Calculated properties

Task: estimate the HSE06 on r2SCAN geometries result for a Zn atom (bonded to 4 O; 3.26 Å from the defect) at interstitial H (charge +1; as a hydroxyl; nearest metals Zn at 2.5 Å, Zn at 2.5 Å, Zn at 2.5 Å, Zn at 2.9 Å and Ga at 2.9 Å) in amorphous gallium zinc oxide with an atomic Ga:Zn ratio of 1:2 (remark: such values missed their lab check; a learned potential made the glass).
Answer: ⁶⁷Zn quadrupole coupling C_Q (eQV_zz/h) -14.5 MHz

Q: What does HSE06 on r2SCAN geometries give for a Zn atom (bonded to 3 O; 3.08 Å from the defect) at interstitial H (charge -1; as a hydroxyl; nearest metals Zn at 2.3 Å, Zn at 2.4 Å, Zn at 2.5 Å, Zn at 2.7 Å and Zn at 2.9 Å) in amorphous In-Zn oxide (In:Zn = 1:3) (remark: such values missed their lab check; a learned potential made the glass; it may ionize in a larger cell; metals trap two of the electrons, and in HSE06 such forms are almost never as stable as charge +1; includes a lasting rearrangement of the glass)?
A: The ⁶⁷Zn quadrupole coupling C_Q (eQV_zz/h) is 48.7 MHz.

Q: What does DFT (r2SCAN) give for a Zn atom (bonded to 4 O at 1.94 to 2.07 Å) in amorphous Ga-Zn oxide (Ga:Zn = 1:5) (defect-free, quenched sample 1) (remark: such values missed their lab check; a learned potential made the glass)?
A: The ⁶⁷Zn quadrupole coupling C_Q (eQV_zz/h) is -16.5 MHz and the electric-field-gradient (EFG) asymmetry η is 0.76.

Task: estimate the HSE06 on r2SCAN geometries result for a Zn atom (bonded to 4 O; 3.62 Å from the defect) at an O vacancy (charge +2; the missing O was bonded to 3 Ga; nearest metals Ga at 2.5 Å, Ga at 2.6 Å, Ga at 2.8 Å, Zn at 3.5 Å and Ga at 3.6 Å) in a-In–Ga–Zn–O with cation ratio In:Ga:Zn = 1:2:1 (remark: such values missed their lab check; a learned potential made the glass; includes a lasting rearrangement of the glass).
Answer: ⁶⁷Zn quadrupole coupling C_Q (eQV_zz/h) 11.2 MHz